DFT results

Crystal  Space group  System  Method  Remark  Result
gas-phase oxygen transfer Ru(cymene) + N2O → RuO(cymene) + N2  -  cymene: p-cymene  transition-state theory with Eckart tunneling on PBE0-D3(BJ)//ωB97X-D3(BJ) (ωB97X-V for some structures)  the same calculation in ωB97M-V missed its lab check on rates; needs a change of spin, so may be far slower; overstated, as the saddle lies below the reactants; a far lower saddle may exist  log10 of the high-pressure rate constant k_∞ (cm³ molecule⁻¹ s⁻¹) on the triplet potential energy surface at T = 100 °C -10.9; log10 of the high-pressure rate constant k_∞ (cm³ molecule⁻¹ s⁻¹) on the triplet potential energy surface at T = 200 °C -11.7; log10 of the high-pressure rate constant k_∞ (cm³ molecule⁻¹ s⁻¹) on the triplet potential energy surface at T = 300 °C -12.2; log10 of the high-pressure rate constant k_∞ (cm³ molecule⁻¹ s⁻¹) on the triplet potential energy surface at T = 400 °C -12.5
pristine (010) surface of β-Ga₂O₃  -  ordered monolayer of the alcohol C8H18O (R-OH → RO* + H*, R = octyl, H* on a surface anion), 1.46 molecules per nm², 1 per cell  optB88-vdW on rev-vdW-DF2 geometries  this kind of calculation missed its lab check; such changes were mostly too negative; includes a rearrangement of the surface  coating-induced work function change Δφ from the vacuum level shift under flat-band conditions -0.55 eV
monoclinic ZrO₂  #14  complex of a La atom occupying a Zr lattice site and a Cl atom occupying an O lattice site, charge -1, spin 1/2, on the O site with 3 Zr at a mean 2.09 Å, about C1 symmetry, nucleus: O with 4 Zr at 2.13 to 2.23 Å, 2.13 Å from the atom with the most spin  DFT-HSE06  -  ¹⁷O Fermi contact term 0.26 MHz; ¹⁷O anisotropic hfi parameter (A∥ − a)/2 -3.15 MHz; ¹⁷O quadrupole coupling constant -1.06 MHz; nuclear quadrupole coupling asymmetry η 0.77; integrated spin magnetization in the atom's Voronoi volume 0.041 electrons; p-orbital spin population in the atom's PAW sphere 0.004 electrons
a-InGaZnO (In:Ga:Zn = 2:3:1)  -  H atom (neighbours Ga at 1.62 Å (which has 4 O), In at 2.27 Å (5 O); nearest O at 2.55 and 2.62 Å) at an O vacancy holding one H (charge -1; as H on metal; the missing O was bonded to 2 In and 2 Ga; nearest metals Ga at 1.8 Å, In at 2.4 Å, Ga at 2.5 Å, In at 3.1 Å and In at 3.3 Å)  LAK on r2SCAN geometries  such values missed their lab check, which had only other elements; a learned potential made the glass; it may ionize in a larger cell; metals trap two of the electrons, and in HSE06 such forms are almost never as stable as charge +1  NQCC C_Q for ²H 0.066 MHz; asymmetry parameter of the nuclear quadrupole interaction 0.16
Mo diffusion along the Σ3 (111)[1-10] symmetric tilt grain boundary in bcc W  -  -  RPBE  the same calculation in r2SCAN missed its lab check  total activation energy for diffusion along [11̄0] 2.00 eV; total activation energy for diffusion along [112̄] 2.00 eV; minimum activation energy over directions, referenced to bulk diffusion -2.82 eV; ΔQ + E_seg for the direction of lowest activation energy, with ΔQ = Q_gb − Q_bulk -2.94 eV
single O vacancy in the near-interface region of an amorphous SiO₂/(2̄01)-oriented β-Ga₂O₃ structure  -  6.1 Å into the β-Ga2O3 from interface 1, at a site bonded to 4 Ga  HISS  one site in one model; shallow levels aren't counted  thermodynamically stable charge state with Fermi level at the valence band edge of β-Ga₂O₃ 2 e; most stable charge state q with Fermi level at the conduction-band minimum of β-Ga₂O₃ 0.00 e
a single Nb adatom at a close-packed step of Ni(100)  -  -  r2SCAN+rVV10  this method missed its lab check on metal adatoms; the adatom is metastable, as it's lower once it enters or rearranges the surface  E_ads(step foot) relative to the gas-phase atom (negative = exothermic) -6.434 eV
B1 N1  #216  N on the B site, charge -1, spin 1/2, about Cs symmetry  DFT-HSE06  -  N↑ − N↓ summed over all B atoms 0.03 electrons; N↑ − N↓ summed over all N atoms 0.97 electrons
Si–N scission of a water-solvated silicon nitride cluster (Si(NH₂)₂(OH)-NHSiH₃) by H₃PO₄ in combination with the H₃O⁺ cation  -  3 further explicit waters, etchant at 1 mol/L, its parts already together, associative path  ωB97M-V/C-PCM//B3LYP-D4  this method missed its lab check  relative Gibbs energy of the pre-reactive complex (25 °C, separated reactants as zero) -18.0 kJ mol⁻¹; Gibbs energy of activation Δ‡G for TS1 measured from the isolated reactants (formation of the Si-O bond, 25 °C) -20.9 kJ mol⁻¹; free-energy difference at 25 °C (first intermediate, an adduct, minus separated reactants) -85.9 kJ mol⁻¹; ΔG‡(TS2, H transfer) measured from the separated reactants at 25 °C -22.0 kJ mol⁻¹; ΔG of the second intermediate vs. separated reactants (adduct, 25 °C) -51.4 kJ mol⁻¹; TS3 free energy referenced to the free reactants (H transfer, 25 °C) -34.9 kJ mol⁻¹
subsurface interstitial N under the Al/Ir-terminated IrAl(110) surface  -  the most weakly bound atom of an adsorbed layer of 5.9 N atoms/nm² (3 per cell), with the others left on the surface, most stable site up to 2.15 Å deep  rev-vdW-DF2  the layer reconstructs the surface, and other reconstructions may be lower  largest N-induced displacement of a host atom (all N atoms in the cell combined) 0.72 angstrom; energy needed to deform the host lattice to accommodate all N atoms in the cell 1.92 eV
ZB InP  -  complex of P on the In site and a C atom occupying a P lattice site, in its lowest form at each charge  DFT-HSE06  -  change in defect formation energy at -1.5% volumetric strain under hydrostatic deformation, charge state 0 -245 meV; change in defect formation energy at +1.5% volumetric strain under hydrostatic deformation, charge state 0 231 meV; strain-induced change in formation energy of the defect in charge state 0, most favourable orientation, (001) biaxial strain of -2% -343 meV; strain-induced change in formation energy of the defect in charge state 0, most favourable orientation, (001) biaxial strain of +2% 231 meV; ΔE_form (-1% strain, uniaxial stress ∥ [110], q = 0, most stable orientation) -109 meV; ΔE_form (+1% strain, uniaxial stress ∥ [110], q = 0, most stable orientation) 36 meV
clean m-HfO₂(001)  -  Si atom (bonded to 3 H and N, and to O and Hf of the surface) of intact adsorbed trisilylamine, coverage 0.95 per nm²  HSE06 ΔSCF on r2SCAN+rVV10 geometries  its lab check passed, but had no case like this; the surface is metastable, as it has a lower form; at best metastable, as a reacted form is lower; a bond of the surface opens  Si 2p3/2 core-level binding energy (CLBE, from the surface's pre-adsorption vacuum level, aligned to one measured peak) 107.38 eV
reaction Ru(chd)(CO)* → Ru(CO)* + chd* on Al/Ru-terminated RuAl(110)  -  chd: 1,3-cyclohexadiene  optB88-vdW//rev-vdW-DF2  the same calculation in rev-vdW-DF2 missed its lab check; the saddle has no imaginary mode on a rigid slab; close to its periodic image, so may depend on the cell's size; DFT didn't follow the whole path  forward activation barrier from the adsorbed reactant 1.11 eV
the reaction cyclo[CCCH2CH2CCHCH2CH2]* + O* → cyclo[CCCH2CH2CCCH2CH2]* + OH* on Ir(100)  -  -  harmonic transition-state theory on rev-vdW-DF2  this method missed its lab check on barriers  log10 of the site-normalized forward rate constant in s⁻¹ at unit coverages, 200 °C 2.2; log10 of the site-normalized forward rate constant in s⁻¹ at unit coverages, 300 °C 4.1; log10 of the site-normalized forward rate constant in s⁻¹ at unit coverages, 400 °C 5.5; log10 of the reverse rate constant in s⁻¹ at 300 °C, per site at unit coverages -0.9
a-InGaZnO (In:Ga:Zn = 5:1:6)  -  In atom (bonded to 5 O; 3.99 Å from the defect) at an O vacancy holding two H (charge 0; as two H on metals; the missing O was bonded to 4 Zn; nearest metals Zn at 1.9 Å, Zn at 1.9 Å, Zn at 1.9 Å, Zn at 2.2 Å and Ga at 3.5 Å)  DFT-r2SCAN  not checked against measurements; a learned potential made the glass; with the core hole its sign may differ  initial-state In 1s core-level binding energy shift relative to the In average in the defect-free film 0.23 eV; initial-state contribution to the In 1s binding energy shift, referenced to the same atom with no defect present -0.08 eV
RhSi  Pnma  dissolved Ag, rich limits set by the pure elements or spontaneous vacancies, ignoring other compounds  RPBE on r2SCAN geometries  the same calculation in r2SCAN missed its lab check  equilibrium E_a for Si-vacancy-assisted diffusion from the ground-state site, Rh-rich 1.58 eV; equilibrium E_a for Si-vacancy-assisted diffusion from the ground-state site, Si-rich 5.79 eV
the gas-phase dissociative electron attachment e⁻ + CoCp(C2Me2)(CO) → Co(C2Me2)(CO)⁻ + Cp  -  C2Me2: 2-butyne  PBE0-D3(BJ)//ωB97X-D3(BJ)  not checked against measurements; the double hybrid and the other functionals disagree; a ground state's spin is unsure  thermochemical threshold E_th(0 K) 2.09 eV
reaction 5 Ni(CH2CHCH2)Cp(g) + 8 AlI3(g) + 5/2 H2(g) → Ni5Al3(s) + 5 AlCp(g) + 5 C2H2(g) + 12 I2(g) + 5 CH4(g)  -  -  ωB97M(2) with measured sublimation enthalpies and rev-vdW-DF2's formation energy of the solid  the same calculation in ωB97M-V missed its lab check  ΔH_rxn(298 K) 32.99 eV
beta-Si₃N₄  -  complex of Si on the N site and a Mg atom occupying a Si lattice site, charge -1, C1 symmetry, local vibrational mode: the 2nd highest of 6, mostly of atoms other than the defect's Mg  HSE06 at r2SCAN's lattice  the structure may be metastable in r2SCAN  vibrational frequency in the harmonic approximation 1228 1/cm
clean TiN(100)  -  reaction TiCl4 → TiCl3* + Cl* (dissociative adsorption), 1.16 nm² cell  rev-vdW-DF2//r2SCAN+rVV10  not checked against measurements  adsorption energy before reaction, E(adsorbed) − E(separated) -3.84 eV
amorphous In-Ga oxide (In:Ga = 2:1)  -  O atom (bonded to 1 In and 2 Ga; 2.52 Å from the defect) at an O vacancy holding two H (charge +2; as one H on metal and a hydroxyl; the missing O was bonded to 1 In and 2 Ga; nearest metals Ga at 2.0 Å, Ga at 2.1 Å, In at 2.4 Å, In at 3.0 Å and Ga at 3.7 Å)  DFT-r2SCAN  such values missed their lab check; a learned potential made the glass  nuclear quadrupole coupling constant C_Q of ¹⁷O 5.08 MHz; asymmetry parameter of the nuclear quadrupole interaction 0.05
amorphous In-Zn-O with In:Zn = 1:3  -  O atom (of a hydroxyl; neighbours Zn at 1.97 Å (which has 5 O), Zn at 2.00 Å (4 O), Zn at 2.02 Å (4 O); H at 1.000 Å; 1.0 Å from the defect) at interstitial H (charge -1; as a hydroxyl; nearest metals Zn at 2.2 Å, Zn at 2.4 Å, Zn at 2.5 Å, Zn at 2.5 Å and Zn at 2.6 Å)  HSE06 on r2SCAN geometries  such values missed their lab check; a learned potential made the glass; it may ionize in a larger cell; metals trap two of the electrons, and in HSE06 such forms are almost never as stable as charge +1  nuclear quadrupole coupling constant C_Q of ¹⁷O -4.20 MHz; asymmetry parameter of the nuclear quadrupole interaction 0.12
Al₂SiO₅ in non-crystalline form  -  reaction Si-O + H2 → Si-H + H-O of one molecule with one Si-O bond, at one 1.57 Å bond picked for a low transition state, with the attacked Si bonded to 4 O, and the leaving O to 1 Si and 1 Al at an angle of 121° to the bond  r2SCAN+rVV10  barely checked against measurements; a learned potential made the glass; other bonds change too; probably about 0.2 eV too low, to judge by coupled cluster on molecules; the search is unsure in glasses with a metal; the attacked bond doesn't fully break  saddle-point energy (isolated molecule + pristine glass taken as zero) 1.67 eV; reaction barrier measured from the molecule's most stable state beside the bond 1.56 eV
Ta diffusion along the Σ5 (310)[001] symmetric tilt grain boundary in bcc Mo  -  -  DFT-PBEsol  the same calculation in r2SCAN missed its lab check  Ta_Mo–V_Mo pair migration barrier along [001] 1.82 eV; Ta_Mo–V_Mo pair migration barrier along [13̄0] 1.83 eV